Calculated properties

tetragonal Fe9GaGe2 (space group I4/mmm, No. 139) was studied in r2SCAN, where its calculated band gap equals 0.00 eV.
Within r²SCAN+U, SrNi5Co2O14 (space group P-1) is found to have a calculated least direct gap of 1.61 eV.
Within r²SCAN+rVV10, monoclinic MgAl2SnN4 (space group Pc, No. 7) is found to have a volume of 11.9 Å³ per atom.
Within r²SCAN+rVV10, monoclinic NaSbSe2 (space group P2_1/c, No. 14) is found to have a volume of 26.2 Å³ per atom.